DFT results

monoclinic InB₅O₈(OH)₂ [C2] by r2SCAN => E_f -2.2 eV/atom
orthorhombic LiPdGaGe [Pbam] by r2SCAN => E_f -0.4 eV/atom
triclinic AgGaSiSe₄ [P1] by r2SCAN => E_f -0.5 eV/atom
cubic LiRh₂Ge [Fm3̄m] by r2SCAN => E_f -0.7 eV/atom
hexagonal Li₄Be₂GeSi [P6̄m2] by r2SCAN => E_f -0.3 eV/atom
monoclinic CaGaSiN₃ [Cc] by PBE => E_f -1.0 eV/atom
monoclinic HfAsI [P2₁/m], spin-paired calculation by r²SCAN+D4 => E_f -0.8 eV/atom
orthorhombic Zn₄Se₂I₃Br [Pmm2] by HSE06+D3 => E_f -0.8 eV/atom
monoclinic niobium diarsenide [C2/m] by r2SCAN => E_f -0.6 eV/atom
rhombohedral uranyl fluoride [R3̄m] by r2SCAN => E_f -3.5 eV/atom [observed: formation enthalpy -3.4302 eV/atom (298 K)]
cubic Tb₂Cd₃Si₃O₁₂ [Ia3̄d] by PBEsol => E_f -2.5 eV/atom
monoclinic NaAgBi₂S₄ [C2/m] by r2SCAN => E_f -0.6 eV/atom
Sc2ZrNbN4 [P4/mmm] by r2SCAN => E_f -1.9 eV/atom
monoclinic Hg₃RhSe₂F₅ [C2/m] by r²SCAN+D4 => E_f -1.2 eV/atom
monoclinic Cs₇CdBC₅₇ [Pm] by r2SCAN => E_f -0.1 eV/atom
cubic LiMgPtSb [F4̄3m] by r2SCAN => E_f -0.7 eV/atom